Calculated properties

Calculations on the tantalum-vacancy pair (Ta_Zr–V_O) in monoclinic zirconium(IV) oxide (space group P21/c) (charge 0, spin 1/2, on the O site with 4 Zr at a mean 2.21 Å, about C1 symmetry, nucleus: Zr with 6 O at 2.04 to 2.31 Å, 3.32 Å from the atom with the most spin) with DD-PBE0 on HSE06 geometries (remark: hardly checked against measurements for such a metal; the isotropic part lacks core polarization) yield an anisotropic component (A∥ − A_iso)/2 of the ⁹¹Zr hyperfine tensor of 2.18 MHz.

With r2SCAN with HSE06 band edges, we obtain for Li on Al's site in MgAl2O4 spinel (space group Fd-3m) (in the growth that favours it most, with chemical potentials relative to the elements of -2.9 eV for Li and -6.77 eV for Al) (remark: not checked against measurements) a defect formation energy at the valence band maximum (q = -2) of 7.88 eV and a formation energy ΔEf with the Fermi level at the center of the bandgap of 0.70 eV.

With PBEsol, we obtain for the band of the O-H stretch of hydrogen-bonded OH bonded to two Hf (the higher in wavenumber of 2 such; one mode per cell) at the reacting site after the step O-H* + MoO2Cl2 → O-MoO2Cl* + HCl on hydroxylated m-HfO2(001) surface at a bridging OH coverage of 7.6 nm⁻² (cell area 1.1 nm²) (remark: the product may have lower forms) an average length of the stretching bonds of 1.009 Å.

Calculations on an O atom (bonded to 2 Ga and 1 Zn; 3.19 Å from the defect) at an O vacancy (charge +2; the missing O was bonded to 4 Zn; nearest metals Zn at 2.2 Å, Zn at 2.5 Å, Zn at 2.6 Å, Ga at 3.3 Å and Ga at 3.6 Å) in a-InGaZnO (In:Ga:Zn = 1:1:2) with r2SCAN (remark: such values missed their lab check; a learned potential made the glass) yield a C_Q (e²qQ/h) of ¹⁷O of 6.16 MHz and an asymmetry parameter η of the electric field gradient tensor of 0.20.

With HSE06-D3(BJ)//r2SCAN+rVV10 with a CCSD(T) cluster correction, we obtain for the etch step (*C)3Si• + Cl2(g) → (*C)3SiCl + Cl(g) (the dangling bond taking Cl from Cl2) on 4H-SiC(0001), with one H on each top Si atom (0.98 nm² cell) (remark: not checked against measurements; its electronic state is in doubt; on the hexagonally stacked one of this polytype's two terraces) an energy required to desorb the volatile reaction product of 0.07 eV.

Calculations on the Bi_3 cluster supported on bare rutile TiO2(110) (lowest-energy structure found, unreacted with the surface) with r2SCAN+rVV10 (remark: this method missed its lab check; depends on the slab's thickness) yield an energy released per atom when isolated adatoms aggregate into the cluster (positive if exothermic) of 1.16 eV, an E_detach (one atom to an isolated adatom) of 2.01 eV and a cohesive energy per atom of the adsorbed cluster, including its bonding to the surface, vs. free atoms (positive = bound) of 2.10 eV.

Calculations on a surface Ga atom (bonded to 3 O, and to C of the adsorbate; 0.3 Å above the adsorbate-free surface's top heavy atom) beside reacted AlMe2(OiPr) (split into C4H10AlO (on Ga and O) and CH3 (on Ga)) on clean β-Ga2O3(010) surface (coverage = 0.73/nm2) with r2SCAN ΔSCF on r2SCAN+rVV10 geometries (remark: its lab check passed, but had no case like this; the surface is metastable, as it has a lower form; its calibration, in a metal, may not carry over; other products may be lower) yield a Ga 2p3/2 binding energy (referenced to the vacuum level of the adsorbate-free surface, calibrated to one measured line) of 1123.10 eV.

Calculations on an ordered monolayer of the sulfonic acid C6H6O3S (R-SO3H → RSO3* + ½ H2, R = phenyl) on adsorbate-free Pt(111) surface (surface density 4.28 molecules per nm², 2 in each cell) with optB88-vdW on rev-vdW-DF2 geometries (remark: not checked against measurements; includes a rearrangement of the surface) yield an energy change per molecule on reaction of the gas with the uncoated surface (negative if energy is released) of -0.99 eV.

Calculations on an O atom (bonded to 1 In and 2 Ga; 2.74 Å from the defect) at an O vacancy holding two H (charge 0; as two H on metals; the missing O was bonded to 1 In, 1 Ga and 1 Zn; nearest metals Ga at 1.8 Å, Zn at 1.9 Å, In at 2.2 Å, Ga at 3.2 Å and Ga at 3.5 Å) in a-InGaZnO (In:Ga:Zn = 3:2:1) with r2SCAN (remark: not checked against measurements; a learned potential made the glass; with the core hole its sign may differ) yield an O 1s XPS binding energy shift (initial-state approximation) referenced to the mean of all O sites in the defect-free film of 0.34 eV and an initial-state O 1s core-level shift (CLS) from the same atom's binding energy in the pristine structure of -0.07 eV.

With r2SCAN+rVV10, we obtain for the ligand transfer F* + AlCl(CH3)2 → CH3* + AlFCl(CH3), which hands CH3 to a top La atom (originally bonded to 9 F; already with 1 CH3 in place of as many F) on LaF3(0001) (1.33 nm² cell) (remark: the ligand ends on another atom) a zero-point energy correction to the reaction energy, from separated reactants to separated products of -0.01 eV.

Calculations on the calcium-vacancy pair (Ca_Al–V_O) in α-aluminum(III) oxide (space group R-3c) (ground-state configuration in each charge state) with DD-r2SCAN (remark: not checked against measurements) yield a lowest eigenvalue of the elastic dipole tensor in charge state -1, with the Fermi level at the VBM (positive for lattice expansion) of 5.8 eV, a P2 (principal elastic dipole components ordered P1 ≤ P2 ≤ P3, positive = expansive), q = -1, EF = E_VBM of 21.7 eV and a highest principal component of the elastic dipole tensor, P_max (charge state -1, Fermi level at the valence band maximum, positive for expansion of the host) of 22.7 eV.

Calculations on an O vacancy near the interface of orthorhombic HfO2(100) on amorphous SiO2 (0.4 Å into the orthorhombic HfO2 from interface 2, at a site bonded to 2 Hf) with HSE06 (remark: one site in one model) yield a net spin moment of the cell at charge +1 of 1 μB, a minimum Hf–Hf distance across the vacancy (q = +1) of 3.44 Å and a largest Hirshfeld atomic magnetic moment, on Hf, in charge state +1 of 0.39 μB.

With r2SCAN on HSE06 geometries, we obtain for the silicon-nitrogen pair (Si_Al–N_i) in aluminium nitride (AlN) (charge +1, spin 1/2, about Cs symmetry, nucleus: Al with 4 N at 1.87 to 1.88 Å, 3.7 Å from the atom with the most spin, mean of 2 alike) (remark: the isotropic part lacks core polarization) a ²⁷Al Fermi contact coupling A_iso of 4.19 MHz and a ²⁷Al dipolar hyperfine coupling b (A∥ = a_iso + 2b) of 0.58 MHz.

Calculations on Cl migration by the interstitial mechanism in IrSi (space group Pnma) with RPBE on rescaled r2SCAN geometries (remark: not checked against measurements; the small cell strains the interstitial, raising its energy; the small cell strains the saddle, raising its energy) yield a migration barrier for 3D diffusion without ZPE correction of 1.17 eV and a ZPE-corrected 3D migration barrier (ZPE from r2SCAN) of 1.16 eV.

Calculations on a Ga atom (bonded to 4 O at 1.83 to 1.87 Å) (the highest in coupling of 3 such) in a-InGaZnO (In:Ga:Zn = 1:4:1) (quenched structure 6, no defects) with r2SCAN (remark: such values missed their lab check; a learned potential made the glass; the sign means little, as η is near 1) yield a ⁷¹Ga quadrupolar coupling constant C_Q of 8.9 MHz and an asymmetry parameter η of the electric field gradient tensor of 0.97.

With r2SCAN+rVV10, we obtain for the reaction Si-O + HCl → Si-Cl + H-O of one molecule with one Si-O bond in a-SiO2 after densification (one scissile bond of 1.65 Å selected for a low-lying transition state, with 4 O around the target Si and 2 Si around the leaving O, whose other bond is at 116° to it) (remark: the glass is a bond-switching model; rough, as the saddle's unstable mode wasn't resolved) a ZPE correction to the TS energy (relative to the gas-phase molecule and the empty glass) of 0.12 eV.

Calculations on Na on Be's site in wurtzite BeO (space group P63mc) with r2SCAN with HSE06 band edges + a polaron self-interaction correction (remark: such peaks were too low in GaN; this method missed its lab check on levels) yield an emission peak energy for radiative electron capture in charge state 0 of 5.99 eV.

With PBEsol on r2SCAN geometries, we obtain for Mn on C's site in ZrC (space group Fm-3m) (remark: not checked against measurements) a defect formation energy of dissolved Mn, carbon chemical potential from diamond, Mn from its bulk of 5.94 eV.

Calculations on the transition state of the gas-phase protolysis HfCl3F + HF → HfCl2F2 + HCl (singlet path) with ωB97X-D3(BJ) yield a Hf···Cl separation in the bond undergoing cleavage of 2.62 Å, a Mayer bond order of the breaking Hf–Cl bond of 0.55, a H···F separation in the bond undergoing cleavage of 1.20 Å, a Mayer bond order of the breaking H–F bond of 0.38, a d(Hf–F) of the forming bond of 2.10 Å and a MBO of the forming Hf–F bond of 0.56.

Calculations on initially bare WO3(001) (monoclinic phase) + 3.7 HCl/nm² adsorbed (1.08 nm² surface cell) with r2SCAN+rVV10 yield a mean Bader charge per added hydrogen atom bonded to 1 O of 0.64 e and a d(H-O), mean for added H bonded to 1 O of 1.004 Å.

With r2SCAN with a full core hole, we obtain for an O atom (neighbours Ga at 1.86 Å (which has 4 O), Ga at 1.88 Å (5 O), Zn at 1.96 Å (4 O)) in non-crystalline Ga-Zn oxide of metal composition Ga:Zn = 1:2 (quenched structure 5, no defects, broadening of 1 eV, energy axis shifted so the ZnO peak matches experiment) (remark: not checked against measurements; a learned potential made the glass) an O K-edge σ_abs at peak 1 of 3 of 1.31 Mb, a cross section at the 2nd of 3 maxima in the O K-edge NEXAFS of 0.86 Mb and an O K-edge absorption cross section at the 3rd of 3 peaks of 0.49 Mb.

With ωB97M-V/SMD//B3LYP-D4, we obtain for Sc-N bond breaking by H3PO4(aq) in ScN modeled as a Sc(OH)2(H2O)-NHSc(OH)2(H2O) cluster (extra explicit waters: 3, etchant: 1 M, path: new group binds to the metal first) (remark: this method missed its lab check; includes the metal's uptake of water; the metal may hold too few waters; forms with a further bridge, which can be much lower, were left out) a Gibbs free energy of the reactant complex relative to the separated reactants at 25 °C of -118.6 kJ mol⁻¹, a Gibbs free energy change at 25 °C from the separated reactants to transition state 1 (Sc-O bond-forming step) of -104.3 kJ mol⁻¹, a G(intermediate) − G(separated reactants) at 25 °C (bond intact, new non-aqua ligand on the metal) of -156.1 kJ mol⁻¹ and a free-energy change from the separated reactants to the second transition state (Sc–N bond scission accompanied by hydrogen transfer) at 25 °C of -96.0 kJ mol⁻¹.

Calculations on a bilayer of MoSiGeN4 (N-Ge-N-Mo-N-Si-N from the bottom) on WSi2N4 in AbBcBbA CaAbAaC stacking (site order bottom to top, uppercase = anion, coherently strained layers) with optB86b-vdW (remark: not checked against measurements) yield an energy referenced to the AbBcBbA BcCaCcB stacking configuration of 4.88 meV per unit cell, an interlayer distance between facing atomic planes of 2.948 Å, an electrostatic potential difference (vacuum above minus vacuum below) of 470.0 mV, a rigid-layer shear mode frequency of 14.9 1/cm and a layer-breathing mode (LBM) frequency for rigid layers of 28.6 1/cm.

With LAK on r2SCAN geometries, we obtain for an O atom (bonded to 3 Zn; 2.77 Å from the defect) at interstitial H (charge -1; as a hydroxyl; nearest metals Zn at 2.5 Å, Zn at 2.5 Å, Zn at 3.3 Å, Zn at 3.4 Å and Zn at 3.6 Å) in non-crystalline Ga-Zn oxide of metal composition Ga:Zn = 1:5 (remark: such values missed their lab check; a learned potential made the glass; it may ionize in a larger cell; metals trap two of the electrons, and in HSE06 such forms are almost never as stable as charge +1) a C_Q (e²qQ/h) of ¹⁷O of 3.76 MHz.

With ωB97M-V/SMD//B3LYP-D4, we obtain for the second intermediate in the aqueous cleavage of the Si-O bond of SiF3-OAl(OH)3⁻ (a cluster model of a silicate of Al) by H3PO4 (3 further explicit waters, etchant at 1 mol/L, associative path; at this point: adduct) a Si-O Wiberg bond order (bond to the leaving group) of 0.59, a central Si atomic charge (IAO) of 2.02 e and a leaving O atom charge (IAO) of -0.88 e.

With PBEsol, we obtain for the band of the bend of OH bonded to Ga (the higher in wavenumber of 2 such; one mode per cell) at the reacting site before the step O-H* + MoO2Cl2 → O-MoO2Cl* + HCl on amorphous InGaZnO4 with 6.9 OH per nm² (1.2 nm² cell) (remark: not checked against measurements; one small patch, and a learned potential made the glass) an integrated IR absorption intensity per cell, polarised along the surface normal of 20 km/mol.

Calculations on the band of the antisymmetric Mo-N stretch of N bonded to two C and two Mo (mixed with the skeletal bend at N bonded to two C and two Mo; one mode per cell) at the reacting site before the step NMe2* + H* → HNMe2 (earlier: HNMe2 dissociates at a bond to H) on bare Mo(110) (1.1 nm² cell) with r2SCAN+rVV10 (remark: not checked against measurements) yield an integrated IR absorption intensity per cell, polarised along the surface normal of 0.0 km/mol.

Calculations on subsurface interstitial H in stepped Rh(211) (11 H adatoms per cell (15.5 nm⁻²), the most weakly bound one moved to its preferred subsurface site no deeper than 2.15 Å while the rest remain adsorbed) with rev-vdW-DF2 yield a perpendicular height of hydrogen measured from the outermost atoms of the clean surface of -2.08 Å, a nearest-neighbor H–Rh distance of 1.87 Å, a shortest distance from this hydrogen atom to another hydrogen atom of the layer of 3.33 Å and an AIM atomic charge q_H of -0.06 e.

With r2SCAN+rVV10, we obtain for TiO2 in the rutile structure with Al on 2 of the Ti sites and 1 O site left vacant in 8 formula units (most stable configuration found, (110)-oriented film coherently strained on RuO2, Cm symmetry) (remark: not checked against measurements; the film keeps a shear from its dopants' order) an in-plane lattice-mismatch strain via basal parameter a (negative if compressive) of -1.49 % and an in-plane strain imposed via lattice parameter c (positive = tensile) of 5.16 %.

With r2SCAN+rVV10, we obtain for SiH2Cl2 on the bare TiC(100) surface (associative (non-dissociative) adsorption at 0.82 nm⁻²) (remark: at best metastable, as a reacted form is lower in r2SCAN+rVV10) an E_def(surface) of 0.20 eV, an adsorbate preparation energy of 2.54 eV, an interaction energy between the deformed adsorbate and the deformed surface of -4.21 eV, a nonlocal vdW term of the adsorption energy of -0.44 eV, a change in zero-point energy upon adsorption of 0.03 eV and a maximum adsorbate vibrational wavenumber (harmonic approximation) of 1727 1/cm.

Calculations on F on O's site in hexagonal La2O3 (space group P-3m1) (on the O site with 6 La neighbours at a mean 2.73 Å, net spin 1 μB at charge 0 and 0 μB at charge -1, in a metastable form at charge -1) with r2SCAN (remark: one charge would lose its carrier to a band; the host also self-traps holes; such energies were too low in their lab check) yield a vertical emission energy for radiative hole capture at charge state -1 of 3.73 eV.

Calculations on a supported Sn_4 cluster on bare ZrN(100) (lowest-energy 2D structure, lying flat) with r2SCAN+rVV10 yield a minimum Sn-Sn interatomic distance in the cluster of 3.22 Å, a d_min(N_surf) of 2.24 Å, a cluster charge by Bader (QTAIM) partitioning of -0.92 e, a cluster-projected net spin moment, Hirshfeld scheme of 0.0 μB and a cluster/support interaction energy with the isolated cluster kept at its adsorbed geometry (positive for attraction) of 10.03 eV.